According to HSE06, BaSr2As2 (P-3m1) (remark: doubtful: the cell and its end members may not have kept one structure) has a mixing energy relative to Sr3As2 and Ba3As2 in the P-3m1 structure of -31.94 meV per atom.